TiSTe (P63mc) by hybrid DFT (HSE06) (remark: doubtful: it includes the strain energy of another functional's geometry) → enthalpy of formation -1.1 eV/atom
In2SeBr4 (I4/mmm) by DFT (r2SCAN) → enthalpy of formation -0.6 eV/atom
CdMg2O3 (C2/c) by DFT (r2SCAN) → enthalpy of formation -2.3 eV/atom
Hg5Se4Te (R3m) by r2SCAN+D3(BJ)-ATM → enthalpy of formation -0.2 eV/atom
Pd3Zn2Sr (P6/mmm) by vdW-DF2 → enthalpy of formation -0.7 eV/atom
spinel cadmium gallium oxide by DFT (LDA) → enthalpy of formation -2.0 eV/atom [experiment: formation enthalpy = -1355 kJ/mol (298 K)]
Sr3Sc2O5S (P4/mmm) by MACE-MPA-0 (machine-learned potential) → enthalpy of formation -3.1 eV/atom
BeCd3Te4 (I-42m) by DFT-PBEsol → enthalpy of formation -0.4 eV/atom
Cu3In2RhO6 (C2/m) by DFT-PBEsol → enthalpy of formation -1.0 eV/atom
NbLuS4 (P2/c) by DFT-PBEsol → enthalpy of formation -1.3 eV/atom
AlWNbTi (I4/mmm) by DFT (r2SCAN) → enthalpy of formation -0.2 eV/atom
SnCdRb2Br6 (R3) by DFT (r2SCAN) → enthalpy of formation -1.5 eV/atom
Ti2PdSi2 (Immm) by RPA@r2SCAN → enthalpy of formation -0.7 eV/atom
Sc2TiS4 (Cmmm) by r2SCAN-L → enthalpy of formation -1.9 eV/atom
FeTaO4 (iron orthotantalate) (F222) by DFT-PBEsol → enthalpy of formation -2.2 eV/atom
Ba2CN2F2 (P-3m1) by DFT (LDA) (remark: doubtful: it includes the strain energy of another functional's geometry) → enthalpy of formation -2.3 eV/atom
VLiTe2 (P63/mmc) by PET-OMat-S (machine-learned potential) → enthalpy of formation -0.5 eV/atom
Cd5HgS4Te2 (P3m1) by hybrid DFT (HSE06) → enthalpy of formation -0.6 eV/atom
K2PtP2 (Cmcm) by DFT-PBEsol → enthalpy of formation -0.5 eV/atom
La2MgSc (Pmm2) by hybrid DFT (HSE06) → enthalpy of formation 0.1 eV/atom
InSc2YN4 (P4mm) by DFT-PBEsol → enthalpy of formation -1.4 eV/atom
Al2Ga4HgAgY2 (C222) by r2SCAN+D3(BJ)-ATM → enthalpy of formation -0.5 eV/atom
Ag2HgSiS2Se2 (Fmm2) by PET-OMat-S (machine-learned potential) → enthalpy of formation -0.3 eV/atom
MgZnGeSeS3 (P1) by DFT-PBEsol → enthalpy of formation -0.7 eV/atom